{"formula": "N vacancy near the heterointerface of Al₀.₅Ga₀.₅N grown pseudomorphically on GaN(0001)", "case": "in GaN, 1.6 Å from interface 1 (GaN (0001), Ga face, against Al₀.₅Ga₀.₅N), 4 Ga neighbours", "xc": "hybrid DFT (HSE06)", "remark": "one site in one model; this method missed its lab check", "optical (vertical) defect level for charge 0 → -1, referenced to the valence band edge of GaN [eV]": 3.93, "structural relaxation energy after vertical charging, q = 0 to q = -1 [eV]": 0.76, "optical (vertical) defect level for charge -1 → 0, referenced to the valence band edge of GaN [eV]": 2.39, "structural relaxation energy after vertical charging, q = -1 to q = 0 [eV]": 0.78, "ΔQ = (Σ mi ΔR_i²)^½ between charge states 0 and -1 [amu^½ Å]": 3.0}